single Pt atom adsorbed at a close-packed step of Ag(100) / r²SCAN+rVV10 (remark: the adatom is metastable, as it's lower once it enters or rearranges the surface) / distance to the nearest Ag atom at the step's foot 2.65 Å / Bader atomic charge at the step foot -0.50 e / absolute value of the Hirshfeld magnetic moment at the step's foot 0.00 Bohr magnetons